We ran r2SCAN meta-GGA on NbAu3Te4 (P-43m, cubic) (remark: signs depend on the cell's orientation) and found that its nonlinear optical coefficient d14 is 14.2 pm/V. We ran r2SCAN meta-GGA on Pb2ZrTiO6 (Cm) (remark: signs depend on the cell's orientation) and found that its nonlinear optical coefficient d13 is -9.69 pm/V, its nonlinear optical coefficient d11 is -8.53 pm/V, its nonlinear optical coefficient d12 is 3.32 pm/V, its nonlinear optical coefficient d32 is 2.02 pm/V, its nonlinear optical coefficient d33 is 1.20 pm/V and its nonlinear optical coefficient d31 is -0.26 pm/V.